Calculated properties

compound, case, method, remark, result
amorphous In-Zn oxide (In:Zn = 1:3), "Zn atom (bonded to 4 O at 1.93 to 2.26 Å), defect-free, quenched sample 5", LAK on r2SCAN geometries, such values missed their lab check; a learned potential made the glass, C_Q(⁶⁷Zn) 37.0 MHz
amorphous phase of In-Ga-Zn-O with 2:3:1 cation stoichiometry, "Zn atom (bonded to 5 O; 3.92 Å from the defect) at an O vacancy (charge +2; the missing O was bonded to 2 In and 2 Zn; nearest metals In at 1.8 Å, Zn at 2.0 Å, Zn at 2.3 Å, In at 3.0 Å and Ga at 3.3 Å)", HSE06 on r2SCAN geometries, such values missed their lab check; a learned potential made the glass, C_Q(⁶⁷Zn) 20.6 MHz
amorphous Ga-Zn oxide (Ga:Zn = 1:1), "Zn atom (bonded to 4 O at 1.90 to 2.06 Å), defect-free, quenched sample 8", r2SCAN with semicore states, such values missed their lab check; a learned potential made the glass, C_Q(⁶⁷Zn) 25.0 MHz
"gallium zinc oxide (amorphous, 1 Ga per 5 Zn)", "Zn atom (bonded to 4 O; 3.43 Å from the defect) at interstitial H (charge +1; as a hydroxyl; nearest metals Zn at 2.4 Å, Ga at 2.5 Å, Zn at 2.6 Å, Ga at 2.6 Å and Zn at 2.8 Å)", r2SCAN meta-GGA, such values missed their lab check; a learned potential made the glass, C_Q(⁶⁷Zn) -24.5 MHz; asymmetry parameter of the nuclear quadrupole interaction 0.87
amorphous phase of In-Ga-Zn-O with 1:1:2 cation stoichiometry, "Zn atom (neighbours O at 1.88, 2.06 and 2.07 Å; H at 1.61 Å; nearest metal Zn at 2.76 Å; 1.61 Å from the defect) at an O vacancy holding two H (charge 0; as two H on metals; the missing O was bonded to 1 In, 1 Ga and 2 Zn; nearest metals In at 2.1 Å, Zn at 2.1 Å, Zn at 2.1 Å, Ga at 2.5 Å and Zn at 3.4 Å)", r2SCAN meta-GGA, such values missed their lab check; a learned potential made the glass, C_Q(⁶⁷Zn) 24.3 MHz; asymmetry parameter of the nuclear quadrupole interaction 0.87
"gallium zinc oxide (amorphous, 1 Ga per 2 Zn)", "Zn atom (bonded to 4 O; 3.84 Å from the defect) at interstitial H (charge -1; as a hydroxyl; nearest metals Zn at 2.2 Å, Zn at 2.4 Å, Zn at 2.5 Å, Zn at 2.6 Å and Zn at 2.7 Å)", HSE06 on r2SCAN geometries, "such values missed their lab check; a learned potential made the glass; metals trap two of the electrons, and in HSE06 such forms are almost never as stable as charge +1; includes a lasting rearrangement of the glass", C_Q(⁶⁷Zn) 28.3 MHz
"indium zinc oxide (amorphous, 1 In per 5 Zn)", "Zn atom (bonded to 4 O at 1.94 to 2.15 Å), quenched structure 5, no defects", LAK on r2SCAN geometries, such values missed their lab check; a learned potential made the glass, C_Q(⁶⁷Zn) -26.3 MHz
"gallium zinc oxide (amorphous, 2 Ga per 1 Zn)", "Zn atom (bonded to 4 O at 1.86 to 2.04 Å), quenched structure 6, no defects", r2SCAN with semicore states, such values missed their lab check; a learned potential made the glass, C_Q(⁶⁷Zn) 24.1 MHz
"indium zinc oxide (amorphous, 5 In per 1 Zn)", "Zn atom (bonded to 5 O; 2.87 Å from the defect) at an O vacancy (charge +2; the missing O was bonded to 3 In; nearest metals In at 2.2 Å, In at 2.4 Å, In at 2.7 Å, Zn at 2.9 Å and In at 3.4 Å)", r2SCAN meta-GGA, such values missed their lab check; a learned potential made the glass, C_Q(⁶⁷Zn) 12.4 MHz; asymmetry parameter of the nuclear quadrupole interaction 0.53
"indium zinc oxide (amorphous, 1 In per 1 Zn)", "Zn atom (bonded to 3 O; to 4 O without the defect; 3.10 Å from the defect) at an O vacancy holding one H (charge -1; as H on metal; the missing O was bonded to 3 In; nearest metals In at 2.1 Å, In at 2.2 Å, In at 2.3 Å, Zn at 3.1 Å and Zn at 3.2 Å)", HSE06 on r2SCAN geometries, "such values missed their lab check; a learned potential made the glass; it may ionize in a larger cell; metals trap two of the electrons, and in HSE06 such forms are almost never as stable as charge +1", C_Q(⁶⁷Zn) 12.6 MHz
amorphous In-Ga-Zn oxide (In:Ga:Zn = 1:1:4), "Zn atom (bonded to 5 O at 1.91 to 2.46 Å), defect-free, quenched sample 6", LAK on r2SCAN geometries, such values missed their lab check; a learned potential made the glass, C_Q(⁶⁷Zn) 21.4 MHz
amorphous phase of In-Ga-Zn-O with 1:3:6 cation stoichiometry, "Zn atom (bonded to 5 O; to 4 O without the defect; 3.13 Å from the defect) at an O vacancy (charge +2; the missing O was bonded to 1 In and 3 Zn; nearest metals Zn at 2.2 Å, Zn at 2.2 Å, Zn at 2.3 Å, In at 2.4 Å and Zn at 3.0 Å)", HSE06 on r2SCAN geometries, such values missed their lab check; a learned potential made the glass; includes a lasting rearrangement of the glass, C_Q(⁶⁷Zn) 23.9 MHz